Calculations on Ge substituting for Al in YAlC in Cmcm (1 in 12) with LDA (remark: doubtful: it includes the strain energy of another functional's geometry) yield a ΔE_sub of 0.61 eV.
Calculations on substitutional S on the O site in BiCu3O4 in Pm-3n, #223 (site fraction 1/16) with PBEsol yield a ΔE_sub of 1.76 eV.
With HSE06, we obtain for substitutional Li on the Au site (next to 12 Au) in Au3Ni in P4/mmm, #123 (site fraction 1/24) a ΔE_sub of -1.29 eV.
With PBEsol, we obtain for Zn substituting for Al (site 1 of 2) in TiPd4Al3 in R-3m (1 in 12) a ΔE_sub of 0.59 eV.
With PET-OMat-S (machine-learned potential), we obtain for Pb substituting for P (site 4 of 5) in Nb8AsP7 in Amm2 (1 in 14) a ΔE_sub of 4.17 eV.
Calculations on substitutional Si on the Al site in beta1-AlCu3 in Fm-3m, #225 (site fraction 1/8) with PBEsol (remark: doubtful) yield a ΔE_sub of 0.43 eV.
Calculations on substitutional Mn on the Al site (site 2 of 2) in D022 Al3V (site fraction 1/27) with LDA (remark: doubtful: it includes the strain energy of another functional's geometry) yield a ΔE_sub of 1.23 eV.
With PET-OMat-S (machine-learned potential), we obtain for substitutional Pt on the Co site in AuCo4Zr in F-43m, #216 (site fraction 1/16) a ΔE_sub of -0.63 eV.